First-principles data

Within r2SCAN on HSE06 geometries, Ag on Zr's site in monoclinic ZrO2 (P21/c) (charge 0, spin 1/2, about C1 symmetry, nucleus: Zr with 7 O at 2.05 to 2.29 Å, 2.12 Å from the atom with the most spin) (remark: a lower, rearranged state exists; the isotropic part lacks core polarization; in a test radical the isotropic part was over 25% off the all-electron value) is found to have an axial ⁹¹Zr hyperfine coupling b (A∥ = a + 2b) of 0.57 MHz.
Within HSE, the carbon-nitrogen pair (C<sub>O</sub>–N<sub>O</sub>) in ordered Hf<sub>0.5</sub>Zr<sub>0.5</sub>O<sub>2</sub> (Pc, monoclinic) (polar orthorhombic phase, Hf and Zr in alternate (001) planes, charge 0, spin 1/2, on the O site with 2 Hf and 2 Zr at a mean 2.19 Å and the O site with 2 Hf and 2 Zr at a mean 2.19 Å, about C1 symmetry, nucleus: Zr with 6 O at 2.01 to 2.77 Å, 1 N at 2.17 Å and 1 C at 2.20 Å, 2.2 Å from the atom with the most spin) (remark: the isotropic part lacks core polarization) is found to have an axial ⁹¹Zr hyperfine coupling b (A∥ = a + 2b) of -0.62 MHz.